Simulation summary

r²SCAN+rVV10 predicts that the reaction AsH3(g) → AsH2* + H* (dissociative adsorption) at the two atoms of one dimer (bare Si and bare Si) on clean Si(001)-(2×1) under −1.5% biaxial strain (surface cell area 2.29 nm²) (remark: not checked against measurements) has an adsorption energy before reaction (negative if bound) of -1.01 eV and a reaction energy (from the separated reactants to the product) of -2.49 eV.
ωB97M-V/C-PCM//B3LYP-D4 gives Si–C bond cleavage in Si(OH)₃-CH₂SiH₃ (SiC or SiCO cluster model) via acid hydrolysis with H₃O⁺ in water (2 additional explicit water molecules, 1 M etchant, dissociative pathway) (remark: this method missed its lab check; no saddle was found, so a constrained structure stands in for it; probably too high, as the hydronium must stay beside the bond) a Gibbs energy of the second transition state relative to the separated reactants (Si-C breaks, 25 °C) of 127.3 kJ/mol.
r²SCAN on HSE06 geometries gives the N–N complex (N_O–N_O) in InGaZnO₄ (IGZO) in P2/m (Ga and Zn ordered in rows, charge +3, spin 1/2, on the O site with 2 Ga and 2 Zn at a mean 1.99 Å and the O site with 1 Ga and 3 In at a mean 2.15 Å, about Cs symmetry, nucleus: Ga with 3 O at 1.80 to 1.83 Å and 1 N at 1.98 Å, 2.47 Å from the atom with the most spin) (remark: the isotropic part lacks core polarization; in a test radical the isotropic part was over 25% off the all-electron value) an isotropic ⁶⁹Ga hyperfine coupling a of 324 MHz and an axial ⁶⁹Ga hyperfine coupling b (A∥ = a + 2b) of 26.9 MHz.
r²SCAN-D4//ωB97X-D3(BJ) predicts that the O₂CH⁻ + Pt DEA channel of gaseous Pt(O₂CH) (remark: not checked against measurements; a ground state's spin is unsure) has a thermochemical threshold energy at 0 K of -0.20 eV.